Simulation summary

* one In adatom on H/Ge(100)-(2×1) with H–Ge–Ge–H dimers: r2SCAN+rVV10 (remark: may depend on the cell and k-mesh) shortest distance to an Ge atom at the most stable adsorption site 3.04 angstrom, elevation above the unadsorbed surface's outermost atom at the energetically lowest site -0.51 angstrom, Bader charge at the lowest-energy site 0.56 e, unsigned Hirshfeld spin moment of the adatom in its ground-state adsorption site 0.00 μB